Simulation summary

According to PBEsol on HSE06 geometries, La incorporated on the Hf sublattice neighboring an interstitial H atom (La_Hf–H_i) in hafnium zirconate (Pc) (polar orthorhombic phase, Hf and Zr in alternate (001) planes, charge -1, spin 1/2, about C1 symmetry, nucleus: H with 1 O at 1.02 Å, 1 Hf at 2.42 Å and 1 La at 2.46 Å, part of the defect, 2.63 Å from the atom with the most spin) (remark: this charge is never the stable one) has an A_iso(¹H) of 35.2 MHz, a ¹H dipolar hyperfine coupling T (A∥ = a_iso + 2T) of 15.9 MHz and a ∫(ρ↑ − ρ↓) dV over the atom's Voronoi cell of 0.215 electrons.
According to PBEsol on HSE06 geometries, F incorporated on the O sublattice neighboring an interstitial H atom (F_O–H_i) in ferroelectric orthorhombic hafnium(IV) oxide (charge -1, spin 1/2, on the O site with 3 Hf at a mean 2.10 Å, about C1 symmetry, nucleus: H with 3 Hf at 1.98 to 2.19 Å, 1 F at 2.09 Å and 1 O at 2.22 Å, part of the defect, 1.98 Å from the atom with the most spin) (remark: this charge is never the stable one; the electron may be partly the host's own) has an A_iso(¹H) of -15.2 MHz, a ¹H dipolar hyperfine coupling T (A∥ = a_iso + 2T) of 5.18 MHz and a ∫(ρ↑ − ρ↓) dV over the atom's Voronoi cell of 0.075 electrons.
According to PBEsol on HSE06 geometries, Si incorporated on the Zr sublattice neighboring an interstitial H atom (Si_Zr–H_i) in monoclinic zirconium(IV) oxide (charge 0, spin 1/2, about C1 symmetry, nucleus: H with 1 O at 1.00 Å, part of the defect, 1.93 Å from the atom with the most spin) (remark: this charge is never the stable one) has an A_iso(¹H) of 16.2 MHz, a ¹H dipolar hyperfine coupling T (A∥ = a_iso + 2T) of 32.0 MHz and a ∫(ρ↑ − ρ↓) dV over the atom's Voronoi cell of 0.214 electrons.
According to PBEsol on HSE06 geometries, Zn incorporated on the Al sublattice neighboring an interstitial H atom (Zn_Al–H_i) in alpha-aluminum(III) oxide (charge -1, spin 1/2, about C3 symmetry, nucleus: H with 1 Zn at 1.77 Å and 1 Al at 1.95 Å, part of the defect and with the most spin) (remark: this charge is never the stable one) has an A_iso(¹H) of 1202 MHz, a ¹H dipolar hyperfine coupling T (A∥ = a_iso + 2T) of 6.10 MHz and a ∫(ρ↑ − ρ↓) dV over the atom's Voronoi cell of 0.575 electrons.